Calculated properties

We ran r2SCAN+U on InNi₄O₁₄Tl₃ (space group R3̄m) (temperature: 300) and found that its directionally averaged isotopically pure lattice thermal conductivity κ_lat at 300 K from the Boltzmann transport equation with r²SCAN+U is 4.69 W/m-K, its 4-phonon to total scattering rate ratio τ_4ph⁻¹/τ_tot⁻¹ for heat-carrying modes (phonon BTE, r2SCAN+U, 300 K) is 18.5 % and its phonon mean free path at 50% cumulative lattice thermal conductivity at 300 K (BTE, r2SCAN+U) is 31.0 nm. We ran r2SCAN+U on F₂V (space group Pmn2₁) (temperature: 300) (remark: without scattering by spins) and found that its directionally averaged isotopically pure lattice thermal conductivity κ_lat at 300 K from the Boltzmann transport equation with r²SCAN+U is 7.97 W/m-K. When Lu2Cu6ScIn3O12 (space group R-3) (temperature: 300, grain: 50) is calculated with r2SCAN+U, the directionally averaged isotopically pure lattice thermal conductivity κ_lat at 300 K from the Boltzmann transport equation with r²SCAN+U is 10.28 W/m-K, the 4-phonon to total scattering rate ratio τ_4ph⁻¹/τ_tot⁻¹ for heat-carrying modes (phonon BTE, r2SCAN+U, 300 K) is 16.4 %, the phonon mean free path at 50% cumulative lattice thermal conductivity at 300 K (BTE, r2SCAN+U) is 80.3 nm and the fraction of bulk lattice thermal conductivity retained at a grain size of 50 nm (300 K, r2SCAN+U) is 44 %. When Mg4VO5 (space group P63/mmc) is calculated with r2SCAN+U (remark: without scattering by spins), the directionally averaged isotopically pure lattice thermal conductivity κ_lat at 300 K from the Boltzmann transport equation with r²SCAN+U is 28.50 W/m-K. We ran r2SCAN+U on trirutile-type NiO₆Ta₂ (remark: without scattering by spins) and found that its directionally averaged isotopically pure lattice thermal conductivity κ_lat at 300 K from the Boltzmann transport equation with r²SCAN+U is 6.76 W/m-K. We ran r2SCAN+U on Cu₂La₂O₅ (space group C2/c) (temperature: 300) (remark: without scattering by spins) and found that its directionally averaged isotopically pure lattice thermal conductivity κ_lat at 300 K from the Boltzmann transport equation with r²SCAN+U is 1.85 W/m-K.